DFT results

Within HISS, N-on-O substitutional defect near the amorphous SiO2/amorphous InGaZnO4 heterointerface (interface 1, depth 3.0 Å into a-InGaZnO4, CN(Ga) = 1, CN(In) = 1, CN(Zn) = 2) (remark: one site in one model; shallow levels aren't counted; includes a wider rearrangement of the stack; a more oxidized form may be more stable) is found to have a stable charge state at the a-InGaZnO4 VBM of 5 e and a stable charge q with the Fermi energy at the amorphous InGaZnO4 conduction-band edge of -1 e.